DFT results

When MoP2 [#36] is calculated with GGA-PBEsol, the D(E) averaged from about 0.2 eV below to about 0.2 eV above EF is 0.165 states/eV per atom.
We ran LAK on NbW4Mo2 [Cm] (-1.5% biaxial strain in the (001) plane) and found that its D(E) averaged from about 0.2 eV below to about 0.2 eV above EF is 0.364 states/eV per atom.